[HSE06] monoclinic NaLi₂Tl₃Br₆ (space group C2/m): theoretical direct band gap = 3.37 eV, theoretical band gap including spin-orbit coupling = 2.84 eV, theoretical min. direct gap (incl. SOC) = 3.18 eV
[HSE06] Na2Fe2NpO6 (space group Cm): theoretical direct band gap = 2.05 eV
[r2SCAN] orthorhombic AgInTiS₃ (space group Cmcm): theoretical direct band gap = 0.07 eV
[HSE06] orthorhombic Rb₂OsF₈ (space group Imm2): theoretical direct band gap = 3.31 eV, theoretical band gap including spin-orbit coupling = 2.92 eV, theoretical min. direct gap (incl. SOC) = 2.94 eV